DFT results

Cl2 adsorbed on amorphous SiO2 with 4.1 Si-CH3 per nm², coverage 0.69 per nm², intact; r2SCAN+rVV10 (remark: one small patch, and a learned potential made the glass; at best metastable, as a reacted form is lower in r2SCAN+rVV10); minimum non-bonding separation of adsorbate Cl from surface O 2.76 Å; largest change in chlorine-chlorine bond length on adsorption 0.015 Å